Crystal	Space group	Case	Theory	Remark	Result
alpha-Bi2Te3	-	point defect W_Bi, using elemental reference phases for the atomic chemical potentials	r2SCAN+rVV10 with HSE06 band edges	not checked against measurements	defect formation energy E^f for a mid-gap Fermi level 2.09 eV; thermodynamically stable charge state at EF = E_VBM + Eg/2 0.00 e
stibnite Sb2S3	Pnma	interstitial Cu, with the pure elements as reservoirs	HSE	a lower state may be missing; not checked against measurements	defect formation energy E^f for a mid-gap Fermi level 0.00 eV; thermodynamically stable charge state at EF = E_VBM + Eg/2 1 e; formation energy (charge +3, Fermi level at VBM) -1.00 eV; formation energy (charge +1, Fermi level at VBM) -0.92 eV; formation energy (charge -1, Fermi level at VBM) 1.92 eV; formation energy (charge -3, Fermi level at VBM) 5.14 eV
Zn4SeS3	P-43m	P on Se's site, an ordered alloy, with the pure elements as reservoirs	r2SCAN with HSE06 band edges	not checked against measurements	defect formation energy E^f for a mid-gap Fermi level 1.61 eV; thermodynamically stable charge state at EF = E_VBM + Eg/2 -1 e
BiSbTe3	P2/m	point defect C_Bi, ordered alloy, chemical potentials referenced to the elemental phases	r2SCAN+rVV10 with HSE06 band edges	an unsure finite-size correction; not checked against measurements	defect formation energy E^f for a mid-gap Fermi level 4.65 eV; thermodynamically stable charge state at EF = E_VBM + Eg/2 0.00 e